Calculated properties

With r2SCAN, we obtain for MgAg₁₂In₃ (P4/mmm, no. 123) a mean Bader effective charge QB of Mg of 1.57 e, a mean Bader effective charge QB of Ag of -0.24 e and a mean Bader effective charge QB of In of 0.43 e. Calculations on Rb₃LiCr₂Br₉ (P3̄m1, no. 164) with r2SCAN+U+rVV10 shifted to the HSE06 gap yield a calculated optical absorption onset relative to Eg of 0.09 eV, an energy at which direct absorption first reaches 10 per micrometre of 0.58 eV, a linear absorption coefficient (direct transitions, 589 nm) of 5.6 per μm and a photovoltaic efficiency limit of a 0.5 μm film from direct optical transitions of 8.5 %. With r2SCAN, we obtain for La2ScAgO (P4/mmm) a dNN(Sc–O) of 2.09 Å, a dNN(La–O) of 2.64 Å and a dNN(La–Ag) of 3.36 Å. Calculations on Rh₄Zn₃Sn (R3̄m, no. 166) with r2SCAN yield a mean Bader atomic volume of rhodium of 16.6 Å3, a mean Bader atomic volume of zinc of 10.8 Å3 and a mean Bader atomic volume of tin of 14.1 Å3. Calculations on CsRb₂Mg₂Cl₇ (I4/mmm, no. 139) with r2SCAN+rVV10 yield a dNN(Mg–Cl) of 2.47 Å, a dNN(Rb–Cl) of 3.23 Å and a dNN(Cs–Cl) of 3.53 Å. With r2SCAN+rVV10 shifted to the HSE06 gap, we obtain for C₁₁H₁₀N₂O₄ (P1̄, no. 2) an energy at which direct absorption first reaches 1 per micrometre of 3.94 eV, a calculated optical absorption onset relative to Eg of 0.03 eV, an energy at which direct absorption first reaches 10 per micrometre of 3.95 eV, a linear absorption coefficient (direct transitions, 589 nm) of 0.00 per μm and a photovoltaic efficiency limit of a 0.5 μm film from direct optical transitions of 0.1 %. With r2SCAN, we obtain for SrPdAu₄ (P6̄m2, no. 187) a minimum Au–Au interatomic distance of 2.78 Å, a dNN(Pd–Au) of 2.79 Å and a dNN(Sr–Pd) of 3.24 Å. Calculations on Zr5S8 (R-3m) with r2SCAN yield a mean imaginary dielectric constant ε₂ due to interband transitions at wavelengths of 800 to 2500 nm of 11. With r2SCAN, we obtain for Ba₅Sr₂Nb₃O₁₅ (I4, no. 79) a mean Bader effective charge QB of Ba of 1.59 e, a mean Bader effective charge QB of Sr of 1.60 e, a mean Bader effective charge QB of Nb of 2.79 e and a mean Bader effective charge QB of O of -1.30 e. With r2SCAN+rVV10, we obtain for C10H10ClNO (P21) a mean Bader atomic volume of carbon of 10.1 Å3, a mean Bader atomic volume of hydrogen of 5.7 Å3, a mean Bader atomic volume of oxygen of 17.1 Å3, a mean Bader atomic volume of nitrogen of 10.4 Å3 and a mean Bader atomic volume of chlorine of 34.8 Å3. Calculations on PtCu₆Ga₂ (C2/c, no. 15) with r2SCAN yield a DOS at the Fermi level of 0.30 per eV per atom. Calculations on Y₂Mg₃ (P4/mmm, no. 123) with r2SCAN yield a mean Bader atomic volume of yttrium of 23.9 Å3 and a mean Bader atomic volume of magnesium of 28.6 Å3. Calculations on NiAgIn₄ (P4/mmm, no. 123) with r2SCAN yield a width of the photon-energy range with hyperbolic dispersion of 0.00 eV and a mean imaginary dielectric constant ε₂ due to interband transitions at wavelengths of 800 to 2500 nm of 29. Calculations on CsLi₂P (Pmmn, no. 59) with r2SCAN+rVV10 shifted to the HSE06 gap yield a real part of the refractive index for E ∥ a at 589 nm of 2.51, a refractive index nb at 589 nm of 2.80 and a nc(589 nm) of 2.82. With r2SCAN, we obtain for CaMn₂PN (Cmcm, no. 63) an elastic modulus c44 of 82.7 GPa, an elastic modulus c55 of 73.2 GPa and an elastic modulus c66 of 59.3 GPa. Calculations on Ca2LaY (P4mm) with r2SCAN yield a site-projected magnetic moment of La of 0.05 μB and a site-projected magnetic moment of Y of 0.43 μB. Calculations on Rb₃ThPu₂Se₆ (C2/m, no. 12) with r2SCAN+rVV10 yield a dNN(Th–Se) of 2.93 Å, a dNN(Pu–Se) of 2.99 Å and a dNN(Rb–Se) of 3.42 Å. Calculations on La₆Rh₂IrTe₃ (C2/m, no. 12) with r2SCAN+rVV10 yield a calculated band gap of 0.00 eV. With r2SCAN, we obtain for Ba₄EuPt₃O₁₂ (C2/m, no. 12) a worst-axis resistivity scaling figure of merit ρ0 × λ of 171 ×10⁻¹⁶ Ω m² and a current spin polarisation P of 99 %. With r2SCAN, we obtain for ScZr2SnC (P4/mmm) a mean imaginary dielectric constant ε₂ due to interband transitions at wavelengths of 800 to 2500 nm of 20. Calculations on Sc₂IrPt₃Ge₄ (P4̄m2, no. 115) with r2SCAN yield an electric field gradient (EFG) Vzz at scandium nuclei of 1.31 ×10²¹ V/m², an asymmetry parameter of the electric field gradient at Sc of 0.20, an absolute value of the nuclear quadrupole coupling constant of scandium of 6.99 MHz and a highest-frequency Sc NQR line of 1.49 MHz. With r2SCAN, we obtain for LaZn₃ (R3̄m, no. 166) a PDOS(EF) of lanthanum 5d orbitals per eV per atom of La of 1.14, a PDOS(EF) of lanthanum 4f orbitals per eV per atom of La of 0.14 and a PDOS(EF) of zinc 3d orbitals per eV per atom of Zn of 0.011. With r2SCAN, we obtain for ordered Hf₀.₇₅Zr₀.₂₅Pt₃ (P4/mmm, no. 123) an imaginary part of the interband dielectric function at 3 eV of 31 and an imaginary part of the interband dielectric function at 5 eV of 10. With HSE06, we obtain for Nd₃Si₂S₈Br (C2/c, no. 15) (remark: 4f levels left out) a calculated band gap of 3.66 eV.